Task: estimate the optB88-vdW on rev-vdW-DF2 geometries result for an ordered monolayer of the phosphonic acid C12H11O3P (R-PO(OH)2 → RPO3H* + ½ H2, R = biphenyl-4-yl) on bare Au(111) surface (packing density 3.43 molecules/nm², 1 per supercell) (remark: not checked against measurements; without the herringbone reconstruction).
Answer: monolayer formation energy per molecule from the uncoated substrate and the vapor (negative values favorable) -1.30 eV

Q: What does r2SCAN+rVV10 give for the band of the S-H stretch of weakly hydrogen-bonded SH bonded to Ge (one mode per cell) at the reacting site before the step S-H* + SiMe3(NMe2) → S-SiMe3* + HNMe2 on Ge(100)-(2×1), with one SH and one H on each dimer, and every SH on the same side of the row (1.3 nm² cell) (remark: not checked against measurements)?
A: The IR intensity per cell from the dynamic dipole normal to the surface is 0.1 km/mol.

Task: estimate the HSE06 result for Nb on Hf's site next to Si on Hf's site in monoclinic HfO2 [P21/c] (net spin 1 μB at charge -2 and 2 μB at charge -3) (remark: may be a broken-symmetry spin state; the pair isn't bound at some charges; the carrier changes its orbital on the way; such barriers missed their lab check, and real ones can be far lower).
Answer: classical electron trapping barrier from configuration-coordinate potential energy curves, defect charge -2 before capture 0.08 eV and activation barrier for capture of an electron at charge -2, Marcus model 0.07 eV

Task: estimate the detailed balance with unit sticking on r2SCAN+rVV10//rev-vdW-DF2 result for cyclo[CH2CH2CH2CHCH] adsorbed on Al-terminated Ni2Al3(10-11) (remark: the same calculation in rev-vdW-DF2 missed its lab check on binding energies).
Answer: log₁₀ of the desorption rate coefficient in s⁻¹ at 200 °C -0.2, log₁₀ of the desorption rate coefficient in s⁻¹ at 300 °C 2.9 and log₁₀ of the desorption rate coefficient in s⁻¹ at 400 °C 5.1